Calculated properties

According to PET-MAD-S 1.6 (machine-learned potential), Nb4GaC2 (No. 166) has an enthalpy of formation of -0.60 eV/atom.
At the rVV10 level, Nb2ReS6 (No. 8) shows a lowest q = 0 optical phonon frequency ν_opt (minus sign if imaginary) of 141.9 cm^-1.
At the TASK level, AgAlS2 (No. 156) (+3% shear strain between [1-100] and [0001]) shows a calculated electronic band gap of 3.11 eV. As measured, unstrained AgAlS2 (chalcopyrite, I-42d) has a band gap of 3.13 eV.
At the r2SCAN meta-GGA level, Ca5Bi2OSe (No. 123) shows an atomic volume of 27.0 Å3/atom.
According to DFT (PBEsol), InBPSb (No. 156) (-1.2% uniaxial strain along [1-100]) has an elastic strain energy of 1.312 meV atom⁻¹ and a uniaxial stress (tension positive) of -1.570 GPa.
At the HSEsol level, AlB2-type CrB2 (-1% biaxial strain in the (0001) plane) (remark: doubtful) shows an elastic strain energy of 3.701 meV atom⁻¹ and a ⟨σ_∥⟩ (tension positive) of -7.892 GPa.
At the SCAN+rVV10 level, In3Sn (No. 194) shows an enthalpy of formation of 0.05 eV/atom.
At the DFT (PBEsol) level, Ta3V3In2 (No. 107) shows a density of states within about 0.2 eV of the Fermi energy of 0.676 states/eV per atom, a modulus of rigidity (Hill average) of 79.49 GPa, a VRH Young's modulus of 204.0 GPa, a C11 of 284.1 GPa, a C12 of 94.85 GPa and a C13 of 111.2 GPa.
According to PBEsol+U, C15 EuRh2 (-3.6% biaxial strain in the (001) plane, other dimensions held) has a density of states within about 0.2 eV of the Fermi energy of 1.288 states/eV per atom, a spin polarization P close to the Fermi level of 46.26 % and a max. atomic spin moment m_s of 6.682 Bohr magnetons.
According to DFT (PBEsol), wollastonite-type CaGeO3 (+0.8% biaxial strain in the (001) plane) has an effective mass of electrons of 0.44 m0.
According to HSE06 hybrid DFT, NbMo8 (I4/mmm) has a density of states within about 0.2 eV of the Fermi energy of 0.405 states/eV per atom.
According to HSE06 hybrid DFT, CoIn4 (Im-3m) has an enthalpy of formation of 0.02 eV/atom.
At the r2SCAN meta-GGA level, ordered Ge0.875Si0.125 (No. 8) (+0.75% uniaxial strain along [100]) shows an elastic strain energy of 0.564 meV atom⁻¹ and a uniaxial stress (tension positive) of 1.270 GPa.
At the SevenNet-l3i5 (machine-learned potential) level, Nb2Ni2Zn3 (No. 12) (+1% uniaxial strain along [010]) shows an atomic volume of 14.4 Å3/atom.
At the r2SCAN meta-GGA level, W2CrTe4Se2 (No. 156) (spins ferromagnetic) shows a total magnetic moment per atom of 0.23 μB per atom.
According to r2SCAN meta-GGA, ScPbIO6 (No. 149) has a calculated direct band gap of 2.436 eV.
At the HSE06 hybrid DFT level, PtPd2Ni6 (No. 12) shows a density of states within about 0.2 eV of the Fermi energy of 0.313 states/eV per atom, a spin polarization P close to the Fermi level of -40.48 % and a max. atomic spin moment m_s of 1.198 Bohr magnetons.
At the DFT (PBEsol) level, TaPd (No. 129) shows a density of states within about 0.2 eV of the Fermi energy of 0.561 states/eV per atom and a ⟨v_F⟩ of 4.700 10⁵ m/s.
According to r2SCAN meta-GGA, HfZrTi2O8 (No. 111) has an enthalpy of formation of -3.49 eV/atom.
According to rev-vdW-DF2, MoPt4S6Se4 (P3m1) has an enthalpy of formation of -0.43 eV/atom.
At the DFT (PBEsol) level, Mg2Ta2O7 (No. 12) (remark: doubtful) shows a lowest q = 0 optical phonon frequency ν_opt (minus sign if imaginary) of 25.23 cm^-1.
According to DFT (PBEsol), MgLaIrGe2 (C2) has an enthalpy of formation of -0.66 eV/atom.
According to DFT (PBEsol), Mo2RuCo (No. 123) (remark: without LO-TO splitting) has a highest optical phonon frequency at Γ of 247 cm^-1.
At the r2SCAN meta-GGA level, Pt4AgZn3 (No. 139) (on the lattice of Pt4CuZn3) shows an average nearest-neighbor distance of 2.622 Å and an average distance from the Ag site to its 12 nearest neighbors of 2.760 Å.